DFT results

Formula  Symmetry  System  Method  Remark  Result
Si5CSn4  R3m  -  DFT-LDA  -  electronic density of states near the Fermi level (within about 0.2 eV) 0.078 states/eV per atom
tetragonal BaYCo₂O₅  P4/mmm, no. 123  no spin  PBEsol+SOC  -  electronic density of states near the Fermi level (within about 0.2 eV) 1.035 states/eV per atom
Au4Ag  I4/m  -  r²SCAN  -  electronic density of states near the Fermi level (within about 0.2 eV) 0.258 states/eV per atom
monoclinic LaAu₂BiS₄  P2/m, no. 10  -  GGA-PBEsol  -  electronic density of states near the Fermi level (within about 0.2 eV) 0.104 states/eV per atom
orthorhombic LaZn₄Ga₂  Cmmm, no. 65  at 20 GPa  GGA-PBEsol  -  electronic density of states near the Fermi level (within about 0.2 eV) 0.251 states/eV per atom
rhombohedral Fe₃Cu₄  R3, no. 146  +4.5% biaxial strain in the (10-10) plane, other dimensions held  HSE  -  electronic density of states near the Fermi level (within about 0.2 eV) 0.315 states/eV per atom; DOS spin polarization near E_F -28.60 %; maximum local spin moment 3.267 Bohr magnetons
tetragonal TiNi₅Cu₂  I4/mmm, no. 139  +0.8% biaxial strain in the (001) plane  GAM  doubtful: the average over energy may be far from the value at the Fermi level itself, and can even change the other way  electronic density of states near the Fermi level (within about 0.2 eV) 0.620 states/eV per atom
monoclinic Tl₂RuCl₂Br₄  C2/m, no. 12  -2.25% biaxial strain in the (010) plane, other dimensions held  SOGGA  -  electronic density of states near the Fermi level (within about 0.2 eV) 0.536 states/eV per atom; DOS spin polarization near E_F -71.29 %; maximum local spin moment 1.220 Bohr magnetons; strain energy 4.725 meV atom⁻¹; mean biaxial stress (tension positive) -1.254 GPa